Simulation summary

formula, space group, system, theory, result, experiment
Li2PtO3, C2/m, "Cd substituting for Li (site 1 of 3), 1 in 12", r²SCAN, lattice parameter a 5.247 Å; b lattice parameter 9.153 Å; c 5.198 Å; mean dopant–neighbour distance over the 6 closest atoms 2.252 Å; lattice volume change on a per-atom basis 5.171 %, -
tetragonal CoIn6, P4/mmm, "Ge_In (site 2 of 3), sublattice concentration 1/24", r²SCAN, lattice parameter a 4.423 Å; c 8.165 Å; mean dopant–neighbour distance over the 12 closest atoms 3.266 Å; lattice volume change on a per-atom basis -1.228 %, -
monoclinic CaBiS2Cl, C2/m, -, r²SCAN, lattice parameter a 13.35 Å; b lattice parameter 4.012 Å; c 9.998 Å, -
hexagonal Mg3BN3, P63/mmc, "Rh_Mg (3-fold site), sublattice concentration 1/24", r²SCAN, lattice parameter a 3.514 Å; c 16.18 Å; mean dopant–neighbour distance over the 3 closest atoms 2.016 Å; lattice volume change on a per-atom basis -0.103 %, -
monoclinic Pb7S2Se5, C2/m, "P_S, sublattice concentration 1/6", r²SCAN, lattice parameter a 7.486 Å; b lattice parameter 4.307 Å; c 24.86 Å; mean dopant–neighbour distance over the 6 closest atoms 2.915 Å; lattice volume change on a per-atom basis -0.598 %, -
monoclinic Cu2ZnSiS2Se2, C2, "Cl_S, 25% Cl doping", PBEsol, lattice parameter a 12.38 Å; b lattice parameter 5.275 Å; c 5.459 Å; mean dopant–neighbour distance over the 4 closest atoms 2.472 Å; lattice volume change on a per-atom basis 3.102 %, -
Cs2UI6, P-3m1, -, PBEsol, lattice parameter a 8.253 Å; c 6.804 Å; theoretical density 5.235 g/cm^3; average nearest-neighbour interatomic distance 3.207 Å; minimum interatomic distance 2.970 Å, -
Ba5Mg4Au4, P-1, "Ca substituting for Mg, 1 in 8", PBEsol, lattice parameter a 4.720 Å; b lattice parameter 9.404 Å; c 9.401 Å; mean dopant–neighbour distance over the 8 closest atoms 3.192 Å; lattice volume change on a per-atom basis 2.165 %, -
GaAl2As3, Pm, "Zn substituting for Al (site 4 of 4), 25% Zn", r²SCAN, lattice parameter a 6.933 Å; b lattice parameter 3.984 Å; c 9.872 Å; mean dopant–neighbour distance over the 4 closest atoms 2.455 Å; lattice volume change on a per-atom basis -0.474 %, -
cubic ordered Hg0.75Zn0.25S, P-43m, "Sb_Zn, sublattice concentration 1/4", r²SCAN, lattice parameter a 5.861 Å; mean dopant–neighbour distance over the 4 closest atoms 2.663 Å; lattice volume change on a per-atom basis 3.888 %, -
tetragonal WNi12Zn3, P4/mmm, "Co_Ni (site 4 of 5), 4.17% Co doping", r²SCAN, lattice parameter a 3.561 Å; c 14.07 Å; mean dopant–neighbour distance over the 12 closest atoms 2.512 Å; lattice volume change on a per-atom basis 0.007 %, -
rhombohedral V2WMo2, R-3m, -, r²SCAN, lattice parameter a 4.350 Å; c 13.42 Å; theoretical density 10.82 g/cm^3; average nearest-neighbour interatomic distance 2.655 Å; minimum interatomic distance 2.655 Å, -
trigonal TaGe2, P3212, "Sb_Ge, sublattice concentration 1/18", r²SCAN, lattice parameter a 5.002 Å; c 6.776 Å; mean dopant–neighbour distance over the 10 closest atoms 2.862 Å; lattice volume change on a per-atom basis 1.757 %, -
Ba3Al4, Immm, -, PBEsol, lattice parameter a 4.565 Å; b lattice parameter 5.083 Å; c 20.36 Å; theoretical density 3.655 g/cm^3; average nearest-neighbour interatomic distance 3.031 Å; minimum interatomic distance 2.631 Å, -
TiAl3-type VPd3, -, -, PBEsol, lattice parameter a 3.814 Å; c 7.706 Å, "a = 3.847, c = 7.753 Å (D022)"
rhombohedral Hf3Zr4TaN8, R-3m, "Bi_Zr (site 1 of 2), sublattice concentration 1/8", r²SCAN, lattice parameter a 6.416 Å; c 16.33 Å; mean dopant–neighbour distance over the 6 closest atoms 2.682 Å; lattice volume change on a per-atom basis 3.806 %, -